Compound	Space group	Method	Electronic density of states near the Fermi level (within about 0.2 eV) [states/eV per atom]
NiAg2Al4	I4mm	HSEsol	0.367
Sc6RuP2	P-62m	HSE	0.931